Calculated properties

Compound & Space group & System & Functional & Remark & Substitutional energy [eV] \\
\hline
RuWO5 & Amm2 & S substituting for O (next to 2 Ru and 1 W), 1 in 20 & DFT-PBEsol & doubtful: two programs disagree under PBEsol & 2.80 \\
AgAsO$_{3}$ & R-3 & substitutional Li on the Ag site (LiAg), site fraction 1/8 & SevenNet-0 (machine-learned potential) & - & -3.24 \\
InGa$_{7}$Te$_{4}$S$_{4}$ & P3m1 & substitutional As on the Te site (AsTe) (site 2 of 4), site fraction 1/12 & rVV10 & doubtful: the cell isn't fully relaxed & 0.71 \\
Cu$_{3}$NbSeTe$_{3}$ & R3m & substitutional Br on the Se site (BrSe), site fraction 1/4 & DFT-PBEsol & - & 1.10 \\
stannite Cu2ZnGeSe4 & I-42m & Ru substituting for Cu, 1 in 8 & DFT-HSE06 & doubtful: it includes the strain energy of another functional's geometry & 1.86 \\
PtNi$_{3}$ & P6$_{3}$/mmc & substitutional Co on the Ni site (CoNi), site fraction 1/18 & DFT-HSE06 & doubtful: it includes the strain energy of another functional's geometry & -0.10 \\
Mg$_{2}$ScCu & C2/m & substitutional Li on the Mg site (LiMg) (12-fold site), site fraction 1/16 & DFT-PBEsol & - & 0.27 \\
Ti$_{5}$Co$_{3}$ & P4/mmm & substitutional Pd on the Co site (PdCo) (13-fold site), site fraction 1/12 & DFT-r2SCAN & - & -0.12 \\
NaCl-type magnesium selenide & - & substitutional Bi on the Se site (BiSe), site fraction 1/27 & DFT-PBEsol & - & 3.77 \\
RuNiSi & P3m1 & substitutional Zn on the Ni site (ZnNi) (next to 3 Ni, 6 Ru and 5 Si), site fraction 1/12 & DFT-r2SCAN & - & 1.11 \\
ordered inverse spinel zinc orthotitanate & - & substitutional Te on the Zn site (TeZn) (6-fold site), site fraction 1/8 & r2SCAN+D3(BJ)-ATM & - & 5.72 \\
In3Te4 & R-3m & Bi substituting for In (site 1 of 2), 1 in 12 & HSE06+D3(BJ) & doubtful: it includes the strain energy of another functional's geometry & 0.67 \\